Simulation summary

Calculations on a neutral single vacancy (14-fold site) in A15 elemental iron (32-atom cell) with GGA-PBEsol yield a density of electronic states g(E) within roughly 0.4 eV on either side of the Fermi level of 1.407 states/eV per atom, a spin polarization P close to the Fermi level of 33.96 %, a net spin magnetic moment per cell of 64.37 μB and a maximum local spin moment of 2.643 μB.